First-principles data

Within r2SCAN+rVV10, P42/nmc tetragonal HfO2, Mg on 3.12% of cation sites, compensating O vacancies on 1.56% of O sites (stress-free, one quasi-random Hf31MgO63 cell) (remark: this method missed its lab check; the tetragonal cell is distorted, and is tetragonal only on average; the cell is held, and may deform if free; linear only in small fields) is found to have a direction-averaged clamped-strain static permittivity of 68.8, a lowest principal static κ at fixed strain of 18.6, an intermediate principal component of the static permittivity tensor (clamped) of 72.5 and a maximum principal value of the clamped static dielectric tensor (constant strain) of 115.2.
Cl on O's site in WO3 (space group P21/c) (on the 4e site with 2 W neighbours at a mean 1.97 Å) was studied in DD-RSH-CAM (remark: a less sure level; this method missed its lab check), where its charge-state transition level (+1/0) referenced to the VBM equals 3.69 eV and its charge-state transition level (+1/0) under the CBM equals 0.20 eV.
The reaction O-H* + MoCl5 → O-MoCl4* + HCl on methylated amorphous SiO2 with 2.8 Si-CH3/nm² and 1.4 OH/nm² (model of SiOCH) (1.45 nm² cell, gas at 10 Pa) was studied in transition-state theory on rev-vdW-DF2//r2SCAN+rVV10 (remark: not checked against measurements; one patch of a glass that a learned potential made; the slab may have a lower form), where its kB T² d ln k_des/dT for the gaseous product at 250 °C equals 0.19 eV and its decadic logarithm of the rate constant for release of the gaseous product from the surface in s⁻¹ at 250 °C equals 12.2.
Within RPBE//rev-vdW-DF2, the surface reaction RuH(PF3)2_ads → Ru(PF3)2_ads + H_ads on single-crystal Ru(0001) (remark: a bond is so stretched that an adsorbate may be little more than its pieces; a ligand is bound by another atom than usual) is found to have an energy barrier for the surface reaction from the adsorbed initial state of 0.13 eV.
a single Ru adatom on Cu(100) with Ti in a quarter of its top layer was studied in PBEsol (remark: the adatom is metastable, as it's lower once it enters or rearranges the surface; the added element's arrangement is assumed), where its adatom–surface-atom exchange energy equals -1.170 eV.
A surface Si atom (bonded to H, 4 Ni and Si; 0.1 Å above the adsorbate-free surface's top heavy atom) beside reacted B2H6 (split into B2H5 (on Ni and Si) and H (on Si)) on clean NiSi(010) surface (indexed in Pnma with b as the shortest axis) (coverage 0.89 per nm²) was studied in r2SCAN+rVV10 (remark: the thin slab distorts; the surface is metastable, as it has a lower form; other products may be lower), where its interatomic distance between bonded Si and H atoms equals 1.50 Å, its smallest bond length d(Si–Ni) equals 2.28 Å, its max. Si-Ni bond distance equals 2.46 Å and its bonded Si–Si distance equals 2.46 Å.
Within LAK on r2SCAN geometries, an O atom (bonded to 1 In and 3 Zn; 3.09 Å from the defect) at interstitial H (charge -1; as H on metal; nearest metals Zn at 1.6 Å, Zn at 1.9 Å, In at 2.9 Å, Zn at 3.0 Å and Zn at 3.0 Å) in amorphous In-Zn oxide (In:Zn = 1:3) (remark: such values missed their lab check; a learned potential made the glass; usually not the lowest form at this charge) is found to have an electric quadrupole coupling constant C_Q of the O-17 nucleus of 3.19 MHz.
Within r2SCAN+rVV10, the reaction GeH3C4H9(g) → GeH2C4H9* + H* (dissociative adsorption) at two bonded surface atoms (bare Ge and bare Ge) on otherwise H-passivated Ge(110) surface (1.36 nm² cell) (remark: not checked against measurements) is found to have a pre-reaction adsorption energy, negative when bound of -0.60 eV and a ΔE_rxn from the separated reactants to the product of -1.91 eV.
Within r2SCAN on r2SCAN+rVV10 geometries, a Ta atom (bonded to 5 N, and to N of the surface) of intact adsorbed Ta(NMe2)5 on bare TiN(100) (coverage 0.86 per nm²) is found to have a ground-state Bader charge of Ta of 2.36 e, a final-state partial charge on Ta from Bader analysis, including the charge of the core hole of 1.87 e and a Bader electron gain ΔN of the adsorbate in response to core ionization (overestimates the transferred charge) of 1.20.
Within r2SCAN+rVV10//rev-vdW-DF2, the surface reaction N(CH3)2_ads → CH3NCH2_ads + H_ads on single-crystal Rh(111) (remark: the same calculation in rev-vdW-DF2 missed its lab check; the slab's lower magnetic state isn't used) is found to have an energy barrier for the surface reaction from the adsorbed initial state of 0.46 eV.
Substitutional As on the Si site (AsSi) in beta-Si3N4 (space group P63/m, hexagonal) (net spin 1 μB at charge -2 and 0 μB at charge -3) was studied in HSE06 (remark: it has rearranged away from the named sites; one charge is never the lowest (negative U)), where its charge-state transition level (-2/-3) referenced to the VBM equals 4.80 eV and its charge-state transition level (-2/-3) under the CBM equals 0.97 eV.
Interstitial Ta (Ta_{i}) in 4H-SiC (net spin 1 μB at charge 0 and 0 μB at charge -1) was studied in HISS (remark: such barriers missed their lab check, and real ones can be far lower), where its classical activation energy for electron capture at charge 0, from the CC diagram equals 0.00 eV and its Marcus barrier height for electron trapping at the defect with charge 0 equals 0.00 eV.
SiGe:P (F-43m, N_P = 3.7×10²⁰ cm⁻³, 1.56% of Si sites) (ordered alloy, periodic array of neutral dopants, at the undoped r2SCAN lattice, no spin-orbit coupling) was studied in HSE06 on r2SCAN geometries (remark: this method missed its lab check), where its computed doped-minus-undoped band gap difference using the host-like band edges equals -0.019 eV.
An In atom (bonded to 6 O; 2.59 Å from the defect) at interstitial H (charge +1; as a hydroxyl; nearest metals In at 2.6 Å, Zn at 2.6 Å, In at 2.7 Å, In at 2.9 Å and In at 3.0 Å) in amorphous indium-zinc oxide (1:1 In:Zn) was studied in r2SCAN (remark: such values missed their lab check, which had only other elements; a learned potential made the glass; includes a lasting rearrangement of the glass), where its ¹¹⁵In C_Q equals -201 MHz and its asymmetry parameter η of the electric field gradient tensor equals 0.60.
Within r2SCAN, hydrogen interstitial (H_i) in low-density amorphous InGaZnO4, density 5.24 g/cc (charge -1, with H bonded to In at 1.75 Å, and 2.59 Å from the nearest O) (remark: a learned potential made the glass; this method's wavenumbers just missed their lab check) is found to have a highest harmonic vibrational frequency of H of 1718 1/cm and a net Bader charge of H of -0.36 e.
Within PBEsol, the (20-21)[1-210] symmetric tilt grain boundary in AlB2-type TiB2 (remark: not checked against measurements) is found to have an excess energy of the grain boundary per unit area of 2.359 J/m^2.